Computed values

Q: What does DFT (PBEsol) give for In2SiBi2 in C2/m, #12?
A: The formation energy is 0.21 eV atom⁻¹.